First-principles data

Within SevenNet-l3i5 (machine-learned potential), ZrCr5MoP4 [Amm2] (remark: doubtful: the cell and its end members may not have kept one structure) is found to have a formation energy referenced to the P-6m2 phases of ZrCr6P4 and ZrMo6P4 of 0.095 meV/atom.
The Si_Ge^× defect in GeSiO4 [I41md] (supercell size: 48 atoms, reference: pure elements) was studied in DFT-PBEsol, where its E_f equals -3.08 eV.
A (100)-oriented film of FePt2Ni (approximately 9 Å thick) was studied in rev-vdW-DF2, where its average DOS within approximately ±0.2 eV of the Fermi level equals 1.151 states/eV per atom, its spin polarisation of the electronic states near the Fermi level equals -44.86 % and its max. atomic spin moment ms equals 3.106 μ_B.
Nb substituting for Mo (site 2 of 2) in VMo2TaS8 [Pmm2] (1 in 4) was studied in DFT (LDA), where its average DOS within approximately ±0.4 eV of the Fermi level equals 0.567 states/eV per atom.
The (0 1 0) face of Ca2In [Pnma] (10.6 Å thick layer) was studied in PET-MAD-S 1.6 (machine-learned potential), where its surface energy γ equals 0.72 J m-2.
WCrFeAl [F-43m] was studied in PET-OMat-S (machine-learned potential), where its mean atomic volume equals 13.0 Å³/atom.
A neutral Sc vacancy (site 1 of 3) in Y2Sc3InN6 [Pmm2] (24-atom cell, from the pure elements) was studied in DFT-r2SCAN, where its E_f equals 10.11 eV.
Within DFT-PBEsol, the Mg_Ag defect (site 1 of 2) in Pt5Ag3 [C2/m] (1-in-9 replacement) is found to have an average DOS within approximately ±0.4 eV of the Fermi level of 0.881 states/eV per atom.
Within SevenNet-l3i5 (machine-learned potential), the Hf_Cr^× defect in HfTiCr4 [F-43m] (supercell size: 24 atoms, reference: pure elements) is found to have an E_f of 1.79 eV.
Ba3In4Ge2 [C2/m] was studied in DFT-PBEsol, where its unit-cell edge length a equals 12.34 Å, its b-axis length equals 4.757 Å, its unit-cell parameter c equals 9.653 Å, its ρ equals 6.168 g/cc, its mean nearest-neighbour distance equals 2.987 Å and its β angle of the conventional unit cell equals 104.9 deg.
Within PET-OMAD-S (machine-learned potential), a sheet of TaPdTe5 [Cmcm] (1 layer) (remark: doubtful: it includes the strain energy of another functional's geometry) is found to have a ΔEf of -0.31 eV/atom.
Within MACE-MPA-0 (machine-learned potential), Sc2Au6In [C2/m] is found to have a modulus of rigidity (Hill average) of 24.41 GPa, a VRH-averaged elastic modulus E of 68.02 GPa, a Voigt-Reuss-Hill Poisson ratio ν_VRH of 0.393, an isotropic aggregate VP of 3.214 km s⁻¹, an isotropic aggregate VS of 1.349 km s⁻¹ and a Debye characteristic temperature from elastic data of 170.0 K.